Q: What does GGA-PBE give for GdAgS2 (R3m) (remark: doubtful: the gap is so narrow that the bands may be inverted)?
A: The mean electron mass is 0.33 m_e.

Q: What does GLLB-SC give for a sheet of β-GaSe (P63/mmc) (1 layer)?
A: The mean electron mass is 0.17 m_e.

Task: estimate the GGA-PBE result for B4AlAs5 (Imm2, orthorhombic) (remark: doubtful).
Answer: mean electron mass 0.31 m_e

Q: What does mBJ give for NbAlO4 (Cmmm, orthorhombic)?
A: The mean electron mass is 1.11 m_e.

Q: What does mBJ give for Pb3HfZrTiO9 (P3m1)?
A: The mean electron mass is 1.98 m_e.

Task: estimate the PBE+D3(BJ) result for a 2D form of SiS2 (P21/c, monoclinic) (3 monolayers).
Answer: mean electron mass 0.84 m_e

Q: What does GGA-PBEsol give for CsRbPdCl6 (F-43m)?
A: The mean electron mass is 0.78 m_e.

Q: What does GGA-PBE give for NbNa2SbO6 (R3, rhombohedral) (remark: doubtful)?
A: The mean electron mass is 0.79 m_e.